CoCu (space group P-3m1) by GGA-PBEsol → elastic stiffness c44 38.66 GPa, maximum atom-resolved spin moment 1.734 μB